First-principles data

Within DFT-PBE, RbI (rubidium iodide) [#194] (at 1 GPa, starting from the P63/mmc structure) is found to have an elastic stiffness constant C33 of 23.89 GPa and an elastic stiffness constant C44 of 9.60 GPa.